Simulation summary

When Pb4GeTe5 in I4/mmm is calculated with optB88-vdW, the mean electron mass is 0.16 electron masses.
When Mg2Cd3Se3S2 in Cm is calculated with SCAN+rVV10, the mean electron mass is 0.17 electron masses.
We ran rVV10 on Sn2PtSe6 in P-31m and found that its mean electron mass is 0.09 electron masses.
When Rb2ZrCl4Br2 in I4/m is calculated with GGA-PBEsol (remark: doubtful), the mean electron mass is 1.87 electron masses.
We ran AK13 on CaB2SiO6 in R-3 and found that its mean electron mass is 2.02 electron masses.
When beta-SrCN2 in R-3m (at 6 GPa) is calculated with TPSS, the mean electron mass is 0.58 electron masses.
When CsAlSe2 in Ama2 is calculated with r²SCAN, the mean electron mass is 0.33 electron masses.
When MgZn4SSe4 in R3m is calculated with r2SCAN+SOC, the mean electron mass is 0.16 electron masses.
We ran r²SCAN on SrYLiSe3 in Cmcm and found that its mean electron mass is 0.48 electron masses.
We ran DFT-LDA on KHI2 in I4/mcm and found that its mean electron mass is 0.83 electron masses.
We ran SOGGA on Cu3Sc3SeS5 in P31m (remark: doubtful: it relaxed to a cell whose proportions differ from the given one's by over 8%) and found that its mean electron mass is 1.12 electron masses.
When Mo4S7Se in Cm is calculated with GFN1-xTB (tight binding) (remark: doubtful: it relaxed to a cell whose proportions differ from the given one's by over 8%), the mean electron mass is 0.81 electron masses.
When Ba2CaCl6 in P-62m is calculated with r2SCAN+D3(BJ), the mean electron mass is 0.58 electron masses.
When La4YLiS8 in I-4 is calculated with GGA-PBEsol, the mean electron mass is 0.61 electron masses.
We ran rVV10 on H2GaCl5 in P1 and found that its mean electron mass is 0.76 electron masses.
We ran GGA-PBEsol on SrCaMgAsBi in Cmc21 (remark: doubtful) and found that its mean electron mass is 0.28 electron masses.
We ran r²SCAN on Mg4STe3 in P3m1 and found that its mean electron mass is 0.27 electron masses.
When In2Al2P3Sb in R3m is calculated with r²SCAN, the mean electron mass is 0.12 electron masses.
We ran HISS on Pb2Cd2S3Te in Pm and found that its mean electron mass is 0.33 electron masses.
We ran HSE on RbLiI2 in Cmcm and found that its mean electron mass is 0.34 electron masses.
When YAgSSe in P21 is calculated with GGA-PBEsol, the mean electron mass is 0.39 electron masses.
When CsRb4I2Cl3 in Immm is calculated with TASK, the mean electron mass is 0.56 electron masses.
We ran MGGAC on AgZn2AlSe2S2 in Fmm2 and found that its mean electron mass is 0.23 electron masses.
When TaNbSb2O10 in Amm2 is calculated with HSE, the mean electron mass is 0.96 electron masses.